Simulation summary

## ScPdCuSn (F4̄3m)
r²SCAN results
lowest ω_opt(Γ) (< 0 if imaginary): 96.24 cm^-1

## Ga₃AlPAs₃ (Pmm2), -1.5% [010] uniaxial strain
GGA-PBEsol results
lowest ω_opt(Γ) (< 0 if imaginary): 66.42 cm^-1

## LaRhCo2 (R-3m)
HSE results
lowest ω_opt(Γ) (< 0 if imaginary): -39.87 cm^-1

## LaRhP (I41md), -2.4% uniaxial strain along [110]
GGA-PBEsol results
lowest ω_opt(Γ) (< 0 if imaginary): 85.80 cm^-1

## W₂NbMo₅ (C2/m)
GGA-PBEsol results
lowest ω_opt(Γ) (< 0 if imaginary): 136.9 cm^-1
electron-phonon coupling constant λ: 0.296
300 K electron mean free path: 17.28 nm

## SrMn2Bi2 (P-3m1), on the lattice of CaMn2Bi2
r²SCAN results
lowest ω_opt(Γ) (< 0 if imaginary): 50.47 cm^-1

## C54-TiSi₂
r²SCAN results
lowest ω_opt(Γ) (< 0 if imaginary): 197.1 cm^-1

## In₃AlP₃As (Amm2)
r²SCAN results
lowest ω_opt(Γ) (< 0 if imaginary): 53.99 cm^-1
mean κ_lat (T = 300 K): 28.39 W/mK
isotropic average of the lattice thermal conductivity tensor at room temperature in the absence of isotopic disorder: 28.49 W/mK

## Y₂ZrN₂ (R3̄m)
rVV10 results
lowest ω_opt(Γ) (< 0 if imaginary): 102.3 cm^-1

## ZnSb₂ (I4₁22), cell parameters taken from CdSb₂
r²SCAN results
lowest ω_opt(Γ) (< 0 if imaginary): 39.58 cm^-1

## Na₂In₂SeTe₃ (C2)
PET-OMat-S (machine-learned potential) results
lowest ω_opt(Γ) (< 0 if imaginary): 33.10 cm^-1

## Na₂TlInBr₄ (P2/m), +3% [100] uniaxial strain, lateral dimensions fixed
r²SCAN results
lowest ω_opt(Γ) (< 0 if imaginary): 27.91 cm^-1

## ZrSSe (R3̄m)
rev-vdW-DF2 results
lowest ω_opt(Γ) (< 0 if imaginary): 23.88 cm^-1

## KTaO3 (Pm-3m), +5.4% shear strain between [001] and [110]
r²SCAN results
remark: doubtful: two programs disagree under PBEsol
lowest ω_opt(Γ) (< 0 if imaginary): -74.08 cm^-1

## TeS (P1), -3% biaxial (001) strain at constant perpendicular cell length
r²SCAN results
remark: doubtful: it relaxed to a cell whose proportions differ from the given one's by over 8%
lowest ω_opt(Γ) (< 0 if imaginary): 49.97 cm^-1
mean high-frequency relative permittivity: 11.01
long-wavelength refractive index n_∞ averaged over polarisation directions: 3.318

## zircon-type ZrSiO₄, (110) in-plane biaxial strain of +1%
GGA-PBEsol results
lowest ω_opt(Γ) (< 0 if imaginary): 132.3 cm^-1
mean κ_lat (T = 300 K): 18.99 W/mK
in-plane (⊥ c) lattice thermal conductivity at room temperature: 18.23 W/mK
lattice thermal conductivity parallel to c (300 K): 20.52 W/mK
isotropic average of the lattice thermal conductivity tensor at room temperature in the absence of isotopic disorder: 19.31 W/mK
measured: unstrained ZrSiO4 (zircon, I41/amd): thermal conductivity = 6.1 W/(m K) (ceramic), thermal conductivity = 0.0401 W/(cm K) (single crystal, in the basal plane, 318.7 K, natural crystal with some impurity), thermal conductivity = 4.05 W/(m K) (single crystal, along c, 311 K, natural mineral, high vacuum apparatus)

## PH₂F₃ (Cmcm)
PBEsol+D3 results
lowest ω_opt(Γ) (< 0 if imaginary): 19.56 cm^-1

## Ba₂As (I4/mmm), (100) in-plane biaxial strain of +1.5%
MACE-MPA-0 (machine-learned potential) results
lowest ω_opt(Γ) (< 0 if imaginary): 10.57 cm^-1

## W₂MoPt (P4/mmm)
PET-OMAD-S (machine-learned potential) results
lowest ω_opt(Γ) (< 0 if imaginary): 122.5 cm^-1

## stannite-type Cu₂MnSnS₄, (110) in-plane biaxial strain of +1.5%
PET-OMat-S (machine-learned potential) results
lowest ω_opt(Γ) (< 0 if imaginary): 72.29 cm^-1

## HfMnPt₂ (I4/mmm)
SevenNet-l3i5 (machine-learned potential) results
lowest ω_opt(Γ) (< 0 if imaginary): 79.06 cm^-1

## Zr₂Fe₂Al (Immm), -3% [100] uniaxial strain
GGA-PBEsol results
lowest ω_opt(Γ) (< 0 if imaginary): 139.9 cm^-1

## NaLiTeO₄ (I4̄)
B3LYP results
lowest ω_opt(Γ) (< 0 if imaginary): 143.7 cm^-1

## ZnAl2O4 spinel (Fd-3m), -2.25% uniaxial strain along [110], other dimensions held
PET-OMAD-S (machine-learned potential) results
lowest ω_opt(Γ) (< 0 if imaginary): 181.8 cm^-1

## 2H-Ge, +2% [11̄00] uniaxial strain, lateral dimensions fixed
optB88-vdW results
lowest ω_opt(Γ) (< 0 if imaginary): 48.57 cm^-1

## ZrCl4 (I-42m), at 4 GPa
DFT-LDA results
lowest ω_opt(Γ) (< 0 if imaginary): 77.59 cm^-1

## Zr3Co2In3 (P-62m)
r²SCAN results
lowest ω_opt(Γ) (< 0 if imaginary): 92.04 cm^-1

## ScZn2 (P6/mmm)
PET-MAD-S 1.6 (machine-learned potential) results
lowest ω_opt(Γ) (< 0 if imaginary): 109.7 cm^-1

## HfTiMnAu (P4mm)
HSE results
lowest ω_opt(Γ) (< 0 if imaginary): 91.89 cm^-1

## KNO2 (Amm2)
vdW-DF3-opt2 results
lowest ω_opt(Γ) (< 0 if imaginary): 18.54 cm^-1

## cubic SrCl₂, (001) in-plane biaxial strain of -4.5%
GGA-PBEsol results
lowest ω_opt(Γ) (< 0 if imaginary): 161.5 cm^-1
mean κ_lat (T = 300 K): 4.301 W/mK
in-plane (⊥ c) lattice thermal conductivity at room temperature: 4.474 W/mK
lattice thermal conductivity parallel to c (300 K): 3.957 W/mK
isotropic average of the lattice thermal conductivity tensor at room temperature in the absence of isotopic disorder: 4.344 W/mK
measured: unstrained SrCl2 (Fm-3m): thermal conductivity = 2.11 W/(m K) (ceramic, 300 K, hot-pressed, impure, corrected for 3 vol% TiO2 opacifier)

## CeScSi (I4/mmm)
SevenNet-0 (machine-learned potential) results
lowest ω_opt(Γ) (< 0 if imaginary): 61.26 cm^-1